{"compound": "single Se atom interacting with a perfect free-standing monolayer of 1H-WS₂", "method": "transition-state theory on HSE06-D3(BJ) on r2SCAN+rVV10 geometries", "remark": "not checked against measurements; bonds of the sheet break open; new bonds form within the sheet; the atom probably desorbs more easily than it passes; rough, by a factor of ten or more; no tunnelling", "log10 of the rate of crossing the barrier through the sheet in s⁻¹ (from where it lands, 25 °C)": -111.5, "log10 of the rate of crossing the barrier through the sheet in s⁻¹ (from where it lands, 400 °C)": -42.9}
{"compound": "single Br atom interacting with a perfect free-standing monolayer of 1H-WS₂", "method": "transition-state theory on HSE06-D3(BJ) on r2SCAN+rVV10 geometries", "remark": "not checked against measurements; bonds of the sheet break open; new bonds form within the sheet; the atom probably desorbs more easily than it passes; rough, by a factor of ten or more; no tunnelling", "log10 of the rate of crossing the barrier through the sheet in s⁻¹ (from where it lands, 25 °C)": -147.9, "log10 of the rate of crossing the barrier through the sheet in s⁻¹ (from where it lands, 400 °C)": -59.4}